Computed values

PBEsol+D3(BJ) gives Na3BrI2 [Cc] (P1 order with 56% unlike pairs) a mean electron mass of 0.37 electron masses.
DFT (PBEsol) gives GaAlBSb3 [#9] (ordering with P1 symmetry, 71% of pairs unlike) a volume of 25 Å³ per atom.